{"formula": "K2CeO3", "sg": "C2/m", "case": "neutral Ce vacancy, Ce-rich", "xc": "DFT-r2SCAN", "formation energy [eV]": 14.08}
{"formula": "MnFeNi4Rh2", "sg": "P4/mmm", "case": "neutral Fe vacancy, Fe-rich", "xc": "DFT-r2SCAN", "formation energy [eV]": 2.55}
{"formula": "CuMgWMoO₈", "sg": "P1̄", "case": "neutral O vacancy defect (Vac_O), μ_O at the O-rich limit", "xc": "DFT-r2SCAN", "formation energy [eV]": 2.15}
{"formula": "Sr4Ag3As4", "sg": "P63/mmc", "case": "neutral Sr vacancy, Sr-rich", "xc": "DFT-PBEsol", "formation energy [eV]": 4.16}
{"formula": "KHf₂N₃", "sg": "P3̄m1", "case": "neutral N vacancy defect (Vac_N), μ_N at the N-rich limit", "xc": "DFT-r2SCAN", "formation energy [eV]": 4.30}
{"formula": "CuSi₂P₃", "sg": "Imm2", "case": "neutral Cu vacancy defect (Vac_Cu), μ_Cu at the Cu-rich limit", "xc": "DFT-r2SCAN", "formation energy [eV]": 1.05}
{"formula": "Ca₃Mg₈RuRh₃", "sg": "I4/mmm", "case": "neutral Rh vacancy defect (Vac_Rh), μ_Rh at the Rh-rich limit", "xc": "DFT-r2SCAN", "formation energy [eV]": 0.38}
{"formula": "calcite-type CrBO₃", "case": "neutral O vacancy defect (Vac_O), μ_O at the O-rich limit", "xc": "r2SCAN+U", "formation energy [eV]": 6.60}
{"formula": "LiBa₃AlSb₂Se₂", "sg": "P2/m", "case": "neutral Se vacancy defect (Vac_Se), μ_Se at the Se-rich limit", "xc": "DFT-r2SCAN", "formation energy [eV]": 4.83}
{"formula": "Ag₇V₈O₂₄", "sg": "Pm", "case": "neutral O vacancy defect (Va_O), μ_O at the O-rich limit", "xc": "DFT-r2SCAN", "formation energy [eV]": -0.17}
{"formula": "U₂CuAu₃", "sg": "Fmmm", "case": "neutral Cu vacancy defect (Vac_Cu), μ_Cu at the Cu-rich limit", "xc": "DFT-r2SCAN", "formation energy [eV]": 1.00}
{"formula": "KBa₃Sr₄Ir₄Ta₄O₂₄", "sg": "P4̄2m", "case": "neutral O vacancy defect (Vac_O), μ_O at the O-rich limit", "xc": "DFT-r2SCAN", "formation energy [eV]": 4.45}
{"formula": "Sr₄SnO₆", "sg": "R3̄c", "case": "neutral O vacancy defect (Vac_O), μ_O at the O-rich limit", "xc": "DFT-r2SCAN", "formation energy [eV]": 5.08}
{"formula": "tetragonal CsAuI₃ perovskite", "sg": "I4/mmm", "case": "neutral I vacancy defect (Vac_I), μ_I at the I-rich limit", "xc": "r2SCAN+rVV10", "formation energy [eV]": 1.05}
{"formula": "BiAlS₂", "sg": "P2/c", "case": "neutral Bi vacancy defect (Vac_Bi), μ_Bi at the Bi-rich limit", "xc": "DFT-r2SCAN", "formation energy [eV]": 0.75}
{"formula": "LiZr₆BCl₁₂", "sg": "R3̄", "case": "neutral Cl vacancy defect (Vac_Cl), μ_Cl at the Cl-rich limit", "xc": "r2SCAN+rVV10", "formation energy [eV]": 4.55}
{"formula": "TlScHf₂N₂", "sg": "P6₃/mmc", "case": "neutral N vacancy defect (Vac_N), μ_N at the N-rich limit", "xc": "DFT (LDA)", "formation energy [eV]": 4.67}
{"formula": "Ba13Nb14O42", "sg": "P-1", "case": "neutral O vacancy, O-rich", "xc": "DFT-r2SCAN", "formation energy [eV]": 6.69}
{"formula": "Cu2WTe4", "sg": "P-42c", "case": "neutral Cu vacancy, Cu-rich", "xc": "r2SCAN+rVV10", "formation energy [eV]": 0.96}
{"formula": "Y₃Ga₃V₂O₁₂", "sg": "Ia3̄d", "case": "neutral Ga vacancy defect (Va_Ga), μ_Ga at the Ga-rich limit", "xc": "DFT-r2SCAN", "formation energy [eV]": 2.14}
{"formula": "ZnGa3ON3", "sg": "P1", "case": "neutral Zn vacancy, Zn-rich", "xc": "DFT-r2SCAN", "formation energy [eV]": 4.30}
{"formula": "Al₂Ti₈N₇", "sg": "R3̄m", "case": "neutral Al vacancy defect (Vac_Al), μ_Al at the Al-rich limit", "xc": "DFT-r2SCAN", "formation energy [eV]": 2.21}
{"formula": "VW4O12", "sg": "Immm", "case": "neutral O vacancy, O-rich", "xc": "DFT-r2SCAN", "formation energy [eV]": 4.91}
{"formula": "CuCoS₂", "sg": "I4̄2d", "case": "neutral Cu vacancy defect (Vac_Cu), μ_Cu at the Cu-rich limit", "xc": "DFT-r2SCAN", "formation energy [eV]": 1.50}